With LDA, we obtain for delafossite AlAuO2 [R-3m, #166] an elastic stiffness coefficient c13 of 117.1 GPa, an elastic stiffness coefficient c33 of 552.1 GPa, an elastic stiffness coefficient c44 of 35.91 GPa, a ν_H of 0.330, a longitudinal acoustic velocity (polycrystalline average) of 5.665 km/s and a transverse sound velocity v_t of the polycrystalline aggregate of 2.854 km/s.